Calculated properties

Hf3C [Immm, orthorhombic]
functional: vdW-DF3-opt2
computed band-gap energy: 0.0 eV

ordered LuTa0.5Nb0.5Se4 [C2, monoclinic]
functional: rev-vdW-DF2
electronic density of states near the Fermi level (within about 0.4 eV): 0.121 states/eV per atom

In4Al3As2Sb5 [R3m, rhombohedral], uniaxial strain ∥ [0001]: +3%
functional: HISS
computed minimum direct band gap: 0.332 eV
E(ε) − E(0): 8.492 meV/atom
uniaxial stress (tension positive): 3.008 GPa

LaFe2C2 [I4/mmm], +1.5% biaxial strain in the (001) plane
functional: LDA
electronic density of states near the Fermi level (within about 0.2 eV): 0.655 states/eV per atom